According to MACE-MPA-0 (machine-learned potential), a 2D sheet of hexagonal WS2 (tungsten disulfide) [No. 194] (1-layer slab) (remark: doubtful: it includes the strain energy of another functional's geometry) has a formation energy of -0.8 eV per atom.
At the PBE level, orthorhombic C3Si2Sn [No. 44] shows a formation energy of 0.1 eV per atom.
At the r2SCAN+rVV10 level, monoclinic BrCY [No. 12] (remark: doubtful: it includes the strain energy of another functional's geometry) shows a formation energy of -1.4 eV per atom.
According to PBEsol, PbF2 [P212121] has a formation energy of -2.3 eV per atom. Measurements on PbF2 (phase not stated) find a formation enthalpy of -664 kJ/mol, or -2.294 eV/atom (298 K).